{"formula": "amorphous InGaZnO4 with a low mass density of 5.24 g cm⁻³", "case": "O atom (bonded to 1 In and 3 Zn; 2.81 Å from the defect) at an O vacancy (charge +2; the missing O was bonded to 1 In, 1 Ga and 1 Zn; nearest metals In at 1.8 Å, Zn at 2.1 Å, Ga at 2.5 Å, Zn at 2.8 Å and Zn at 3.1 Å)", "xc": "HSE06 on r²SCAN geometries", "remark": "such values missed their lab check; a learned potential made the glass; includes a lasting rearrangement of the glass", "quadrupole coupling C_Q of ¹⁷O [MHz]": 1.84}